crystal; symmetry; system; functional; remark; result; measured
orthorhombic Zr₂CSi; Pmc2₁, no. 26; -; DFT-r2SCAN; -; electronic density of states near the Fermi level (within about 0.4 eV) 0.271 states/eV per atom; -
delta3-MoN; -; -; rVV10; -; electronic density of states near the Fermi level (within about 0.4 eV) 0.403 states/eV per atom; -
YNi5; P6/mmm; -; DFT (LDA); -; "electronic density of states near the Fermi level (within about 0.4 eV) 1.133 states/eV per atom; spin polarization P close to the Fermi level -13.95 %; maximum spin magnetic moment on a single atom 0.196 μ_B"; -
HfTiSe2Te2; P3m1; Nb substituting for Ti, 1 in 4; LAK; doubtful; electronic density of states near the Fermi level (within about 0.4 eV) 0.305 states/eV per atom; -
B2NAs; C2/m; under +3% of biaxial strain in the (010) plane (on the ordered crystal's own axes); GFN1-xTB (tight binding); -; electronic density of states near the Fermi level (within about 0.4 eV) 0.114 states/eV per atom; -
Si3CSn2; P3m1; In substituting for Si (next to 1 Si and 3 Sn), 1 in 12; DFT-r2SCAN; -; electronic density of states near the Fermi level (within about 0.4 eV) 0.189 states/eV per atom; -
monoclinic TaTiSi₄; C2, no. 5; Zr at the Ti position, site fraction 1/5; DFT-PBE; -; electronic density of states near the Fermi level (within about 0.4 eV) 0.409 states/eV per atom; -
orthorhombic ordered Zr₀.₂₅Ti₀.₇₅N; Cmmm, no. 65; neutral N interstitial, supercell of 32 atoms; DFT-PBE; -; electronic density of states near the Fermi level (within about 0.4 eV) 0.385 states/eV per atom; -
tetragonal Ni₂CoFe₃; P4/mmm, no. 123; Zn at the Ni position, 12.5% Zn doping; DFT-PBEsol; -; "electronic density of states near the Fermi level (within about 0.4 eV) 1.043 states/eV per atom; spin polarization P close to the Fermi level -22.66 %; total magnetization of the cell 38.58 μ_B; maximum spin magnetic moment on a single atom 2.503 μ_B"; -
tetragonal RuNiSi₄; P4/mmm, no. 123; -; DFT-PBEsol; -; electronic density of states near the Fermi level (within about 0.4 eV) 0.352 states/eV per atom; -
L12 Cu₃Au; Pm3̄m, no. 221; -; DFT (LDA); -; electronic density of states near the Fermi level (within about 0.4 eV) 0.293 states/eV per atom; -
orthorhombic PtIrSi₂; Pmn2₁, no. 31; (100) face, slab thickness = 3.5 Å; DFT-r2SCAN; -; electronic density of states near the Fermi level (within about 0.4 eV) 0.572 states/eV per atom; -
trigonal Cd₃SSe₂; P3̄m1, no. 164; -; DFT-PBEsol; -; electronic density of states near the Fermi level (within about 0.4 eV) 0.154 states/eV per atom; -
rhombohedral Si₂CGe; R3m, no. 160; neutral Ge-on-Si antisite defect (next to 4 C), supercell of 32 atoms; rSCAN; -; electronic density of states near the Fermi level (within about 0.4 eV) 0.179 states/eV per atom; -
L12 Fe₃Al; -; -; DFT (LDA); -; "electronic density of states near the Fermi level (within about 0.4 eV) 0.641 states/eV per atom; spin polarization P close to the Fermi level -43.32 %; maximum spin magnetic moment on a single atom 2.347 μ_B"; Fe3Al (ordered bcc, Fm-3m): ordered moment 2.14 μB (for Fe, Fe site with eight Fe neighbours)
monoclinic VTiSi₄; P2/c, no. 13; -; DFT-r2SCAN; -; electronic density of states near the Fermi level (within about 0.4 eV) 0.348 states/eV per atom; -
hexagonal Ag₄BC₃; P6̄m2, no. 187; -; LAK; -; electronic density of states near the Fermi level (within about 0.4 eV) 0.248 states/eV per atom; -
Au5Sn; R32; neutral Au interstitial, 24-atom cell; DFT-PBEsol; doubtful: the k-mesh, or the interpolation on it, may be too coarse; electronic density of states near the Fermi level (within about 0.4 eV) 0.254 states/eV per atom; -
orthorhombic Ag₃CuNi₂; Amm2, no. 38; -; DFT-PBE; doubtful; electronic density of states near the Fermi level (within about 0.4 eV) 0.759 states/eV per atom; -
bcc Fe; -; neutral single vacancy, supercell of 32 atoms; r²SCAN+rVV10; -; "electronic density of states near the Fermi level (within about 0.4 eV) 0.727 states/eV per atom; spin polarization P close to the Fermi level -42.48 %; total magnetization of the cell 79.44 μ_B; maximum spin magnetic moment on a single atom 2.712 μ_B"; -
hexagonal ordered Ta₀.₅Nb₀.₅N; P6̄m2, no. 187; neutral N vacancy, supercell of 48 atoms; DFT-PBEsol; -; electronic density of states near the Fermi level (within about 0.4 eV) 0.250 states/eV per atom; -
TiSi; Cmmm; Ta substituting for Ti, 1 in 16; DFT-PBE; -; electronic density of states near the Fermi level (within about 0.4 eV) 0.582 states/eV per atom; -
L12 Ni3Fe; Pm-3m; neutral Ni-on-Fe antisite, 32-atom cell; DFT-PBEsol; -; "electronic density of states near the Fermi level (within about 0.4 eV) 0.963 states/eV per atom; spin polarization P close to the Fermi level -57.31 %; total magnetization of the cell 34.97 μ_B; maximum spin magnetic moment on a single atom 2.849 μ_B"; -
TiZrTe₂Se₂; -; two-dimensional structure; r²SCAN+SOC; -; electronic density of states near the Fermi level (within about 0.4 eV) 0.285 states/eV per atom; -
Si6CGe5; P3m1; -; revTPSS; -; electronic density of states near the Fermi level (within about 0.4 eV) 0.084 states/eV per atom; -
tetragonal Ni₂Fe₃Mn; P4/mmm, no. 123; -; LAK; -; "electronic density of states near the Fermi level (within about 0.4 eV) 0.483 states/eV per atom; spin polarization P close to the Fermi level -34.47 %; maximum spin magnetic moment on a single atom 3.108 μ_B"; -
rhombohedral Sn₂CGe; R3m, no. 160; -; DFT-PBEsol; -; electronic density of states near the Fermi level (within about 0.4 eV) 0.207 states/eV per atom; -
tetragonal TiLiO₂; P4/mmm, no. 123; H at the O position (next to 4 Li and 2 Ti), site fraction 1/16; DFT-PBEsol; -; electronic density of states near the Fermi level (within about 0.4 eV) 0.332 states/eV per atom; -
orthorhombic NbPS; Immm, no. 71; neutral P vacancy, supercell of 30 atoms; DFT-PBE; doubtful; electronic density of states near the Fermi level (within about 0.4 eV) 0.503 states/eV per atom; -
cubic ordered Sn₀.₃₇₅Si₀.₁₂₅Ge₀.₅; P4̄3m, no. 215; -; DFT-PBEsol; -; "electronic density of states near the Fermi level (within about 0.4 eV) 0.071 states/eV per atom; G_VRH 35.18 GPa; Hill-averaged Young's modulus 87.70 GPa; mixing enthalpy with respect to F4̄3m SiGe and F4̄3m SnGe 28.69 meV per atom; ν_VRH 0.247; empirically estimated Vickers hardness 5.312 GPa"; -
orthorhombic W₂Ta₂CN₃; Cmm2, no. 35; -; WC; -; electronic density of states near the Fermi level (within about 0.4 eV) 0.237 states/eV per atom; -
Sn2Si5; R3m; neutral Si-on-Sn antisite (site 2 of 4), 42-atom cell; DFT-PBEsol; -; electronic density of states near the Fermi level (within about 0.4 eV) 0.077 states/eV per atom; -